DFT results

compound; space group; system; functional; remark; result
(0001) surface of β-Si₃N₄ with 6.0 OH and 6.0 NH groups per square nanometre; -; bis(cyclopentadienyl)dimethylhafnium adsorbed, 1.50 nm² cell, gas at 10 Pa; transition-state theory on HSE06-D3(BJ)//r2SCAN+rVV10; "not checked against measurements; the slab has a lower form"; log10 of the equilibrium fractional coverage by the intact molecule, ignoring reactions (250 °C) -7.2
Ge–Ge bond scission by HF₂⁻ in water for the germanium model cluster Ge(GeH₃)F₂–GeH₃; -; 3 further explicit waters, etchant at 1 mol/L, associative path; ωB97M-V/C-PCM//B3LYP-D4; "this method missed its lab check; no saddle was found, so a constrained structure stands in for it"; Gibbs energy of the first transition state relative to the separated reactants (Ge-F forms and H transfer, 25 °C) 42.6 kJ/mol
amorphous In-Ga mixed oxide with a molar In-to-Ga ratio of 1:5; -; "O atom (neighbours Ga at 1.86 Å (which has 4 O), Ga at 1.90 Å (4 O), In at 2.10 Å (5 O); 2.21 Å from the defect) at an O vacancy holding one H (charge +1; as H on metal; the missing O was bonded to 3 Ga; nearest metals Ga at 1.9 Å, Ga at 2.1 Å, Ga at 2.3 Å, In at 3.0 Å and Ga at 3.4 Å)"; HSE06 on r2SCAN geometries; "such values missed their lab check; a learned potential made the glass"; "quadrupole coupling C_Q of ¹⁷O 5.94 MHz; field-gradient asymmetry η 0.73"
the reaction CNC(CH3)NC* → CNC(CH2)NC* + H* on Ru(0001); -; -; RPBE//rev-vdW-DF2; -; activation barrier from the adsorbed reactant 1.44 eV
α-quartz silicon dioxide; P3₂21, #154; hydrogen interstitial defect complexed with a substitutional arsenic impurity at the silicon site (Hᵢ–As_Si), in its lowest form at each charge; DD-r2SCAN; "the pair may not be bound; not checked against measurements"; "lowest principal value of the elastic dipole (positive if it expands the crystal) (charge -2, Fermi level at the valence band top) -7.3 eV; middle principal value of the elastic dipole (positive if it expands the crystal) (charge -2, Fermi level at the valence band top) 10.2 eV; highest principal value of the elastic dipole (positive if it expands the crystal) (charge -2, Fermi level at the valence band top) 17.8 eV"
second intermediate in the aqueous cleavage of the Si-Ge bond of SiH(GeH3)(OH)-GeH3 (a cluster model of SiGe) by F⁻; -; "3 further explicit waters, etchant at 1 mol/L, associative path; at this point: with the bond broken and a new group on the center"; B3LYP-D4/C-PCM; -; "Si-Ge distance (bond to the leaving group) 4.191 Å; Si-F distance (new bond) 1.639 Å; angle between the new bond and the bond to the leaving group 154 degrees"
atomic Cl adsorbed on fluorinated β-Ga2O3(010), with 2.9 terminal F and 8.7 bridging F per nm²; -; coverage 0.73 per nm²; r2SCAN+rVV10; "not checked against measurements; the surface is metastable, as it has a lower form"; "adsorption energy (negative if bound) -0.97 eV; adsorption energy (against half a free Cl2 molecule) 0.34 eV"
AlH₂(CH₃O)/Al₃Ta(110) (Al-terminated); -; -; detailed balance with unit sticking on RPBE//rev-vdW-DF2; the same calculation in rev-vdW-DF2 missed its lab check on binding energies; "log10 of the desorption rate constant in s⁻¹ (200 °C) -1.1; log10 of the desorption rate constant in s⁻¹ (300 °C) 2.1; log10 of the desorption rate constant in s⁻¹ (400 °C) 4.4"
hydroxylated monoclinic ZrO2(-111), with 4.5 bridging OH per nm²; -; "tricarbonyl(trimethylenemethane)ruthenium adsorbed on a full inhibitor layer of aniline (bound by aniline + OH* → C6H6N* + H2O; 2.3 per nm²), less one molecule per cell,, 1.33 nm² cell"; transition-state theory on r2SCAN+rVV10; "not checked against measurements; with estimated vibrations"; "Arrhenius activation energy of molecular desorption (250 °C) 0.94 eV; log10 of the prefactor of molecular desorption in s⁻¹ (250 °C) 16.9; log10 of the rate constant of molecular desorption in s⁻¹ (150 °C) 5.7; log10 of the rate constant of molecular desorption in s⁻¹ (250 °C) 7.9; log10 of the rate constant of molecular desorption in s⁻¹ (350 °C) 9.3"
AlH₃(N(CH₃)₃)(ads) → AlH₃(ads) + N(CH₃)₃(ads) on NiAl(110) (Al/Ni-terminated); -; -; optB88-vdW//rev-vdW-DF2; "the same calculation in rev-vdW-DF2 missed its lab check; only an estimate, as no saddle converged"; "activation barrier from the adsorbed reactant 0.82 eV; energy of the transition state relative to the gas-phase reactant -1.01 eV"
amorphous mixed oxide of indium, gallium and zinc in the atomic proportions 3:1:1; -; "H atom (of a hydroxyl; nearest O at 0.969 and 2.01 Å; its O has Zn at 1.95 Å (which has 4 O), Zn at 2.03 Å (4 O), In at 2.18 Å (5 O)) at interstitial H (charge -1; as a hydroxyl; nearest metals Zn at 2.3 Å, Zn at 2.5 Å, In at 2.5 Å, In at 2.8 Å and Ga at 3.0 Å)"; HSE06 on r2SCAN geometries; "such values missed their lab check, which had only other elements; a learned potential made the glass; metals trap two of the electrons, and in HSE06 such forms are almost never as stable as charge +1; includes a lasting rearrangement of the glass"; "quadrupole coupling C_Q of ²H 0.291 MHz; field-gradient asymmetry η 0.02"
Gd in place of Hf at the 180° domain wall on (010) in polar orthorhombic (Pca21) Hf0.5Zr0.5O2; -; with the tetragonal pattern kept and the polar layers in register, cations ordered in planes that alternate along c, charge -1, defect at (0, 0, 0) of the non-polar parent's cell, one defect per 53 Å² of wall, wall moving with oxygen staying in its cation tetrahedron; HSE06 on r2SCAN+rVV10 geometries; not checked against measurements; barrier for the same area of wall without the defect 0.145 eV
rutile germanium oxide; -; vacancy on the germanium sublattice (VGe), charge -3, spin 1/2, about C1 symmetry, nucleus: O with 2 Ge at 1.77 Å, 2.78 Å from the atom with the most spin; PBEsol on HSE06 geometries; -; "isotropic ¹⁷O hyperfine coupling a -5.30 MHz; axial ¹⁷O hyperfine coupling b (A∥ = a + 2b) -8.42 MHz; quadrupole coupling eQVzz/h of ¹⁷O -6.21 MHz; net spin on the atom (in its Voronoi cell) 0.054 electrons"
dissociation of adsorbed CH₃NC(CH₃)NC into adsorbed CH₂NC(CH₃)NC and H on Ni(111); -; -; rev-vdW-DF2; this method missed its lab check; activation barrier from the adsorbed reactant 0.78 eV
Sr in place of Hf at the 180° domain wall on (010) in polar orthorhombic (Pca21) HfO2; -; with the tetragonal pattern reversed and the polar layers in register, which is locally Pbca, charge -2, defect at (0, 0, 0) of the non-polar parent's cell, one defect per 106 Å² of wall, wall moving with oxygen crossing the cation plane; r2SCAN on r2SCAN+rVV10 geometries; "not checked against measurements; uncorrected for its images' field, which can attract the wall"; "barrier for the wall to step through the defect (easier direction) 1.636 eV; barrier for the wall to step through the defect (harder direction) 1.730 eV; highest overall climb for the wall to pass the defect (easier direction) 1.730 eV; highest overall climb for the wall to pass the defect (harder direction) 1.841 eV"
Si4O5N2 on Si(001); -; Si dangling bond (backed by three Si, a model of the Pb1 centre) near the interface, 1.0 Å into the Si from interface 2, total charge 0, reaction: Si• + H2 → Si-H + H; r2SCAN + transition-state theory with a kT/h prefactor; "one path at one site in one model; the released atom ends up bonded, not free; the same calculation in HSE06 missed its lab check"; "log10 of the zero-point-corrected forward rate per second (at 125 °C) 2.6; log10 of the zero-point-corrected forward rate per second (at 400 °C) 7.0; log10 of the zero-point-corrected reverse rate per second (at 125 °C) 8.2; log10 of the zero-point-corrected reverse rate per second (at 400 °C) 10.4"
HfO2; Pca21; C migration by the interstitial mechanism, path: the lowest for long-range travel along one line, charge -2; HSE06; not checked against measurements; migration barrier 1.05 eV
(001) silicon with a Si₂N₂O overlayer; -; Si dangling bond (backed by three Si, a centre of the Pb family) near the interface, 0.8 Å into the Si from interface 1, total charge 0, reaction: Si• + HF → Si-F + H; HISS; "one path at one site in one model; the released atom ends up bonded, not free; an end point may not be fully relaxed; the path dips below its start; not checked against measurements"; energy of the initial state relative to the neutral dangling bond alone and HF in the gas 0.41 eV
CH₂ on the Al/Rh-terminated (110) surface of RhAl; -; -; rev-vdW-DF2; -; "net Bader charge on the adsorbate -0.62 e; work function change on adsorption (one adsorbate per 1.01 nm²) -0.17 eV; highest harmonic wavenumber of the adsorbate 3029 cm-1"
scandium trialuminide; Pm3̄m, #221; silicon diffusing by the vacancy mechanism, on Al's site, paired with a vacancy of Al; RPBE on r2SCAN geometries; not checked against measurements; solute-vacancy binding energy (positive if they attract) 0.18 eV
elemental silicon; -; chlorine interstitial defect complexed with sulfur on a lattice site (Clᵢ–S_Si), charge 0, spin 1/2, about Cs symmetry, nucleus: Si with 4 Si at 2.34 to 2.36 Å, 3.44 Å from the atom with the most spin, mean of 2 alike; DD-PBE0 on HSE06 geometries; the isotropic part lacks core polarization; "isotropic ²⁹Si hyperfine coupling a -21.4 MHz; axial ²⁹Si hyperfine coupling b (A∥ = a + 2b) 0.87 MHz"
zinc(II) oxide; -; vacancy on the zinc sublattice (VZn), charge -1, spin 1/2, about Cs symmetry, nucleus: Zn with 4 O at 1.89 to 2.02 Å, 5.18 Å from the atom with the most spin, mean of 2 alike; HSE06; the isotropic part lacks core polarization; "isotropic ⁶⁷Zn hyperfine coupling a -0.95 MHz; axial ⁶⁷Zn hyperfine coupling b (A∥ = a + 2b) 0.14 MHz"
gas-phase reaction Si(NMe2)3(NEt2) → Si(NMe2)2(NEt2) + NMe2; -; -; ωB97M-V//PBE0-D3(BJ); not checked against measurements; "bond dissociation enthalpy at 298 K 421.6 kJ/mol; Gibbs energy of reaction at 298 K and 1 bar 356 kJ/mol; Gibbs energy of reaction at 500 K and 1 bar 313 kJ/mol; Gibbs energy of reaction at 700 K and 1 bar 270 kJ/mol"
gas-phase dissociative ionization e⁻ + SbH2(NEtMe) → SbH(NEtMe) + H⁺ + 2 e⁻; -; -; r2SCAN-D4//ωB97X-D3(BJ); not checked against measurements; thermochemical threshold energy at 0 K 16.14 eV